DFT results

Within PET-OMAD-S (machine-learned potential), tin lead silicide (Sn₂PbSi) [No. 25] (uniaxial strain ∥ [010]: +2.25%, transverse dimensions constant) is found to have an energy relative to the unstrained structure of 3.409 meV per atom and an applied uniaxial stress (σ > 0 for tension) of 1.483 GPa.
Within GFN1-xTB (tight binding), gallium aluminum phosphide (GaAlP₂) [No. 160] (under biaxial strain of -2.4% in the (0001) plane) is found to have an energy relative to the unstrained structure of 12.66 meV per atom and an average of the two in-plane principal stresses (tension taken as positive) of -4.040 GPa.
Within PET-OMat-S (machine-learned potential), cadmium zinc telluride (CdZnTe₂) [No. 115] (under biaxial strain of +1.2% in the (110) plane) is found to have an energy relative to the unstrained structure of 1.379 meV per atom and an average of the two in-plane principal stresses (tension taken as positive) of 0.558 GPa.
Within r²SCAN+D4, LaAlO3 [Imma] (+3.6% biaxial strain in the (001) plane, other dimensions held) is found to have an energy relative to the unstrained structure of 38.76 meV per atom and an average of the two in-plane principal stresses (tension taken as positive) of 15.26 GPa.
lithium strontium tantalum oxide (Li₂SrTa₂O₇) [No. 139] (under biaxial strain of +2.4% in the (001) plane) was studied in PBE, where its energy relative to the unstrained structure equals 14.40 meV per atom and its average of the two in-plane principal stresses (tension taken as positive) equals 7.688 GPa.
hafnium titanium niobium nitride (Hf₂TiNbN₄) [No. 160] (under biaxial strain of +1% in the (0001) plane) was studied in PBEsol (remark: doubtful), where its energy relative to the unstrained structure equals 3.132 meV per atom.
Within SevenNet-l3i5 (machine-learned potential), NiPdGe2 [Pmn21] (-4.5% biaxial strain in the (001) plane, other dimensions held) is found to have an energy relative to the unstrained structure of 68.06 meV per atom and an average of the two in-plane principal stresses (tension taken as positive) of -18.21 GPa.
Within r2SCAN, cubic perovskite CsPbF₃ (under biaxial strain of -2% in the (001) plane) is found to have an energy relative to the unstrained structure of 7.908 meV per atom and an average of the two in-plane principal stresses (tension taken as positive) of -2.688 GPa.
Mg₂SnGeN₄ [No. 7] (uniaxial strain ∥ [001]: -1%) was studied in PET-MAD-S 1.6 (machine-learned potential), where its energy relative to the unstrained structure equals 0.831 meV per atom and its applied uniaxial stress (σ > 0 for tension) equals -1.994 GPa.
Within PET-OMat-S (machine-learned potential), ZrTiNb2N4 [R3m] (+2% biaxial strain in the (0001) plane) is found to have an energy relative to the unstrained structure of 8.388 meV per atom and an average of the two in-plane principal stresses (tension taken as positive) of 6.282 GPa.
Within MACE-MPA-0 (machine-learned potential), MnFe₂Pt₃Ni₆ intermetallic [No. 25] (under biaxial strain of +2.4% in the (100) plane) is found to have an energy relative to the unstrained structure of 10.96 meV per atom and an average of the two in-plane principal stresses (tension taken as positive) of 5.520 GPa.
A 2D form of molybdenum oxide (MoO₃) (both in-plane lattice constants changed by -1.2%) was studied in revTPSS, where its energy relative to the unstrained structure equals 3.076 meV per atom and its average in-plane stress σ_2D (+ tensile, − compressive) equals -2.082 N/m.
SiGeC₁₄ [No. 44] (+1.5% biaxial (100) strain at constant perpendicular cell length) was studied in CHGNet 0.3.0 (machine-learned potential), where its energy relative to the unstrained structure equals 8.113 meV per atom and its average of the two in-plane principal stresses (tension taken as positive) equals 11.69 GPa.
Within PBEsol, a 2D form of GeSb₂Te₄ (both in-plane lattice constants changed by -2%) is found to have an energy relative to the unstrained structure of 6.631 meV per atom and an average in-plane stress σ_2D (+ tensile, − compressive) of -2.541 N/m.
Within PBEsol, CaCd2P2 [P-3m1] (+2% biaxial strain in the (0001) plane) is found to have an energy relative to the unstrained structure of 7.102 meV per atom and an average of the two in-plane principal stresses (tension taken as positive) of 2.716 GPa.
cadmium magnesium zinc oxide (Cd₃MgZn₂O₆) [No. 157] (uniaxial strain ∥ [112̄0]: -0.5%) was studied in r²SCAN+D3(BJ)-ATM, where its energy relative to the unstrained structure equals 0.084 meV per atom and its applied uniaxial stress (σ > 0 for tension) equals -0.381 GPa.
In₃Al₄P₃As₄ [No. 160] (+1.6% biaxial (0001) strain at constant perpendicular cell length) was studied in PET-OMAD-S+D3(BJ) (machine-learned potential), where its energy relative to the unstrained structure equals 6.141 meV per atom and its average of the two in-plane principal stresses (tension taken as positive) equals 2.550 GPa.
C [No. 227] (under biaxial strain of +2.4% in the (001) plane) was studied in PBEsol (remark: doubtful), where its energy relative to the unstrained structure equals 19.67 meV per atom.
Within PET-OMat-S (machine-learned potential), MoCo intermetallic [No. 166] (under biaxial strain of -1.5% in the (0001) plane) is found to have an energy relative to the unstrained structure of 8.606 meV per atom and an average of the two in-plane principal stresses (tension taken as positive) of -7.328 GPa.
Within PBE, Ga₂Al₂As₃Bi [No. 6] (under biaxial strain of +1.5% in the (001) plane) is found to have an energy relative to the unstrained structure of 4.303 meV per atom and an average of the two in-plane principal stresses (tension taken as positive) of 1.746 GPa.
NaCl-type MgSe (under biaxial strain of +2.4% in the (111) plane) was studied in MACE-MPA-0 (machine-learned potential), where its energy relative to the unstrained structure equals 9.567 meV per atom and its average of the two in-plane principal stresses (tension taken as positive) equals 2.953 GPa.
Within MACE-MPA-0 (machine-learned potential), W₂GeSi₃ [No. 8] (under biaxial strain of -1.2% in the (001) plane) is found to have an energy relative to the unstrained structure of 6.908 meV per atom and an average of the two in-plane principal stresses (tension taken as positive) of -6.745 GPa.
Within PET-OMat-S (machine-learned potential), Cd₃ZnSSe₃ [No. 6] (under biaxial strain of +1.6% in the (001) plane) is found to have an energy relative to the unstrained structure of 3.252 meV per atom and an average of the two in-plane principal stresses (tension taken as positive) of 1.189 GPa.
Within PET-OMat-S+D3(BJ) (machine-learned potential), Al₂PAs [No. 160] (under biaxial strain of +2.4% in the (0001) plane) is found to have an energy relative to the unstrained structure of 13.09 meV per atom and an average of the two in-plane principal stresses (tension taken as positive) of 3.935 GPa.